Calculated properties

Formula & Theory & Shortest Al–Ta bond length between adsorbate and surface [Å] & Shortest adsorbate-surface Al-Al bond length [Å] & Shortest O–Al bond length between adsorbate and surface [Å] & d(Al–C) in the adsorbate [Å] & d_C–C of the adsorbed species [Å] & d(Al–O) in the adsorbate [Å] \\
\hline
Al(CH₃CH(CH₂)CH₃)(CH₃O) adsorbed on Al-terminated Al₃Ta(110) & rev-vdW-DF2 & 2.71 & 2.81 & 1.89 & 1.99 & 1.53 & 1.86 \\